MoS$_{3}$ (Pc, No. 7) was studied in r2SCAN+rVV10, where its magnetic moment equals 0.00 μ_B/atom.